Computed values

Compound & Case & Theory & Remark & Quadrupole coupling C_Q of ⁶⁷Zn [MHz] \\
\hline
amorphous InGaZnO$_{4}$ with a low mass density of 5.24 g cm⁻³ & Zn atom (bonded to 4 O at 1.91 to 2.09 Å), defect-free, quenched sample 4 & r2SCAN with semicore states & such values missed their lab check; a learned potential made the glass & 17.9 \\